We ran r2SCAN meta-GGA on F migration by the interstitial mechanism in ZrB2 in P6/mmm (at the highest saddle for diffusion in three dimensions, F next to 2 B) and found that its lower F vibrational frequency ħω normal to the jump path in a rigid host lattice is 42 meV and its higher F vibrational frequency ħω normal to the jump path in a rigid host lattice is 83 meV.
When F trapped at a vacancy of Nb in NbB2 in P6/mmm (F next to 1 B, host B displaced off the lattice sites) is calculated with r2SCAN meta-GGA (remark: the real crystal is probably full of vacancies, unlike this ideal one), the energy quantum of the softest of the three localised fluorine vibrations with the host held fixed is 48 meV, the ħω_2 of F in the frozen host (ω1 ≤ ω2 ≤ ω3) is 50 meV and the highest vibrational mode energy ħω of F (host atoms fixed) is 87 meV.